Calculated properties

ZrSiSe [P4/nmm]
functional: DFT-r2SCAN
phonon-limited resistivity at 300 K: 21.2 μΩ cm

Al2Pd5Pr [#139]
functional: DFT-r2SCAN
phonon-limited resistivity at 300 K: 11.8 μΩ cm

Ca7N2Tl3 [#65]
functional: DFT-r2SCAN
phonon-limited resistivity at 300 K: 36.5 μΩ cm

YPd2BeSi [I4mm]
functional: DFT-PBEsol
phonon-limited resistivity at 300 K: 27.4 μΩ cm

Al3Ca2Li [#166]
functional: DFT-r2SCAN
phonon-limited resistivity at 300 K: 21.0 μΩ cm

B4Ti3Zn [#47]
functional: DFT-PBEsol
phonon-limited resistivity at 300 K: 16.4 μΩ cm

L12 Cu3Pd
functional: DFT-r2SCAN
phonon-limited resistivity at 300 K: 2.8 μΩ cm

Ir2Si2Y [#139]
functional: DFT-PBEsol
phonon-limited resistivity at 300 K: 17.5 μΩ cm

InPd5Sb [#123]
functional: DFT-PBEsol
phonon-limited resistivity at 300 K: 13.3 μΩ cm

CaPdSn2 [#63]
functional: DFT-r2SCAN
phonon-limited resistivity at 300 K: 19.9 μΩ cm

As2Ru2Y [#139]
functional: DFT-r2SCAN
phonon-limited resistivity at 300 K: 34.1 μΩ cm

AuInY [#189]
functional: DFT-r2SCAN
phonon-limited resistivity at 300 K: 37.3 μΩ cm